According to r²SCAN, ScPt3 in R-3m, #166 has a magnetic moment of 0.00 μB per atom.

At the r2SCAN+rVV10 level, a (150)-oriented Ge2Te2Se surface in Cmc21, #36 shows a surface energy of 0.30 J/m².

At the r²SCAN level, a (310)-oriented Ni3AuN surface in Pm-3m, #221 shows a surface energy of 1.81 J/m².

According to r²SCAN, CdSc4Hf(AsO4)6 in Imm2, #44 has a magnetic moment of 0.00 μB per atom.

According to r²SCAN, Ca7Pt3 in P63mc, #186 has a volume of 28.6 Å³ per atom.

According to G0W0 from r2SCAN, Sr2AlSi2O6N in P-421m has a calculated band gap by G0W0 of 6.76 eV.

At the r2SCAN+U level, Mn3In3TiSbO12 in P1, #1 shows a formation energy of -2.10 eV per atom.

According to r²SCAN, NaTa6Ga2C5 in P3m1, #156 has a formation energy of -0.53 eV per atom.

At the r²SCAN level, W2Au2C in R-3m, #166 shows a magnetic moment of 0.00 μB per atom.

At the r²SCAN level, K3Li4Ba4Zn4GaF24 in R3m shows a magnetic moment of 0.00 μB per atom.

According to HSE06, MgSnSe3 in Fddd, #70 has a calculated least direct gap of 1.35 eV.

According to r²SCAN, AgTiTa6S14 in P63/m, #176 has a bulk modulus of 47 GPa.

At the r²SCAN level, Ac3O4 in P-3m1, #164 (metal: Ba) shows a reduction limit against Ba of 0.00 V and a capacity for Ba of the first step of reduction of 0 mAh/g.

According to r²SCAN, Ca3O(CO4) in Cmcm, #63 has a magnetic moment of 0.00 μB per atom.

At the r2SCAN+rVV10 level, CuNbF8 in P21, #4 shows a formation energy of -2.68 eV per atom.

According to r²SCAN, a (01-12)-oriented Gd2VO2Se2 surface in R-3m, #166 has a surface energy of 0.92 J/m².